Within HSE06@PBE, trigonal RbAgGeF6 in No. 156 (+1.6% uniaxial strain along [0001], other dimensions held) is found to have a computed band gap of 5.03 eV.
Within DFT (r2SCAN), PbSi3C3Sn in P3m1 (+1.6% biaxial strain in the (0001) plane) is found to have a computed band gap of 0.00 eV.